{"formula": "Al2InYN4", "sg": "Cm, No. 8", "xc": "vdW-DF2", "mean electron mass [m_e]": 0.22}
{"formula": "PbSiS4", "sg": "I-4, No. 82", "xc": "GGA-PBEsol", "mean electron mass [m_e]": 0.59}
{"formula": "HfSc4GeSi2O14", "sg": "Cm, No. 8", "case": "keeping the In4HfGeSi2O14 lattice", "xc": "GGA-PBEsol", "mean electron mass [m_e]": 2.17}
{"formula": "ordered AlAs0.75Sb0.25", "sg": "R3m, No. 160", "xc": "GGA-PBE", "mean electron mass [m_e]": 0.33}
{"formula": "AlRbPBr", "sg": "Cc, No. 9", "case": "(100) biaxial strain, ε = +1.5%", "xc": "r²SCAN", "mean electron mass [m_e]": 0.31}
{"formula": "Lu2Ge2O5", "sg": "P-3m1, No. 164", "xc": "GGA-PBEsol", "mean electron mass [m_e]": 0.38}
{"formula": "GaB3N3P", "sg": "Pmm2", "xc": "rev-vdW-DF2", "remark": "doubtful", "mean electron mass [m_e]": 0.63}
{"formula": "AuKSeO6", "sg": "P312, No. 149", "xc": "GGA-PBE", "remark": "doubtful", "mean electron mass [m_e]": 2.93}